Computed values

compound; space group; system; method; result
MoGeSi; I4mm; W(Mo) center, with 11.1% tungsten; DFT (PBE); "cell length a 3.278 Å; c 8.084 Å; average bond length at the dopant site (10 nearest neighbors) 2.680 Å; relative variation of the volume per atom 0.065 %"
PdSe2; Pa-3; (110) surface, 6.7 Å film; optB88-vdW; mean density of states in a window of roughly ±0.2 eV centred on EF 0.578 states/eV per atom